C3NTa6 (R3) | r2SCAN, intrinsic part, bands filled at 300 K | r2SCAN spin Hall conductivity with spin polarization parallel to the spin current: 348 ħ/e S/cm | spin Hall conductivity (r2SCAN): -666 ħ/e S/cm
niobium gallium carbide Nb4Ga2C (Fd-3m) | r2SCAN, intrinsic part, bands filled at 300 K | r2SCAN spin Hall conductivity with spin polarization parallel to the spin current: 0 ħ/e S/cm | spin Hall conductivity (r2SCAN): -526 ħ/e S/cm
hafnium sulfide Hf2S (P63/mmc) | r2SCAN, intrinsic part, bands filled at 300 K | r2SCAN spin Hall conductivity with spin polarization parallel to the spin current: 137 ħ/e S/cm | spin Hall conductivity (r2SCAN): -129 ħ/e S/cm
HfSb (P213) | r2SCAN, intrinsic part, bands filled at 300 K | r2SCAN spin Hall conductivity with spin polarization parallel to the spin current: 214 ħ/e S/cm | spin Hall conductivity (r2SCAN): -599 ħ/e S/cm
Pd2Pt intermetallic (Pnma) | r2SCAN, intrinsic part, bands filled at 300 K | r2SCAN spin Hall conductivity with spin polarization parallel to the spin current: 688 ħ/e S/cm | spin Hall conductivity (r2SCAN): 1642 ħ/e S/cm
AsNi2Sb (P-6m2) | r2SCAN, intrinsic part, bands filled at 300 K (remark: two meshes differ by 41) | r2SCAN spin Hall conductivity with spin polarization parallel to the spin current: 9 ħ/e S/cm
magnesium platinum hydride MgPtH (P-6m2) | r2SCAN, intrinsic part, bands filled at 300 K | r2SCAN spin Hall conductivity with spin polarization parallel to the spin current: 245 ħ/e S/cm | spin Hall conductivity (r2SCAN): 403 ħ/e S/cm
protactinium lead carbide Pa2PbC (P-3m1) | r2SCAN, intrinsic part, bands filled at 300 K (remark: without its moments) | r2SCAN spin Hall conductivity with spin polarization parallel to the spin current: 263 ħ/e S/cm | spin Hall conductivity (r2SCAN): 26 ħ/e S/cm